First-principles data

With DFT-r2SCAN, we obtain for V impurity in trinickel silicide (Ni3Si) (Pm-3m, #221) (rich limits set by the pure elements or spontaneous vacancies, ignoring other compounds) (remark: this method missed its lab check; this route is in doubt) an activation energy for Ni-vacancy-mediated diffusion at equilibrium under Ni-rich conditions, referenced to the most stable site of 3.78 eV and an equilibrium activation energy Q for diffusion via Ni vacancies in the Si-rich limit, measured from its lowest-energy site of 1.96 eV.
Calculations on Hf impurity in nickel disilicide (NiSi2) (Fm-3m, #225) (rich limits set by the pure elements or spontaneous vacancies, ignoring other compounds) with DFT-r2SCAN (remark: this method missed its lab check; this route is in doubt) yield an activation energy for Ni-vacancy-mediated diffusion at equilibrium under Ni-rich conditions, referenced to the most stable site of 6.36 eV and an equilibrium activation energy Q for diffusion via Ni vacancies in the Si-rich limit, measured from its lowest-energy site of 5.52 eV.
With optB86b-vdW on r2SCAN geometries, we obtain for dissolved Cu in Ni2Al3 (P-3m1) (rich limits set by the pure elements or spontaneous vacancies, ignoring other compounds) (remark: the same calculation in r2SCAN missed its lab check) an activation energy for Ni-vacancy-mediated diffusion at equilibrium under Ni-rich conditions, referenced to the most stable site of 5.16 eV and an equilibrium activation energy Q for diffusion via Ni vacancies in the Al-rich limit, measured from its lowest-energy site of 3.02 eV.
Calculations on Pd impurity in dinickel silicide (Ni2Si) (Pnma, #62) (rich limits set by the pure elements or spontaneous vacancies, ignoring other compounds) with optB86b-vdW on r2SCAN geometries (remark: the same calculation in r2SCAN missed its lab check) yield an activation energy for Ni-vacancy-mediated diffusion at equilibrium under Ni-rich conditions, referenced to the most stable site of 2.40 eV and an equilibrium activation energy Q for diffusion via Ni vacancies in the Si-rich limit, measured from its lowest-energy site of 1.58 eV.